rev-vdW-DF2 run on TaIr3 (space group R-3m) (remark: doubtful: it includes the strain energy of another functional's geometry) finished: E_form = -0.70 eV/atom
PBEsol run on Ag2Ce2O2TeS (space group Imma) finished: E_form = -1.84 eV/atom
r²SCAN run on Ti4HgMg3N8 (space group P1) finished: E_form = -1.28 eV/atom
LDA run on C9H11NS3 (space group P1) (remark: doubtful: it includes the strain energy of another functional's geometry) finished: E_form = -0.08 eV/atom
PET-OMat-S (machine-learned potential) run on MnPtCo2 (space group Pmmm) (remark: not the ground state) finished: E_form = -0.02 eV/atom
r²SCAN run on Ti5WNi4 (space group P4/mmm) (remark: doubtful: it includes the strain energy of another functional's geometry) finished: E_form = -0.26 eV/atom
r²SCAN+rVV10 run on MgIn2S4 (space group R-3m) finished: E_form = -1.07 eV/atom
PBEsol run on Ga4Co6OsMn (space group I4/mmm) finished: E_form = -0.18 eV/atom